substrate-free HfO2 film with a thickness of 8 cation layers, cut parallel to the (011) plane of the polar Pca21 crystal, P ∥ c, 3 × (O → 2 F) per face, 37 Å² cell
functional: r²SCAN+rVV10
remark: not checked against measurements; includes the effect of the field from its faces' net charge
relative energy (references: monoclinic P21/c bulk, free HF and free H2O, 0 K): -152.2 meV per cation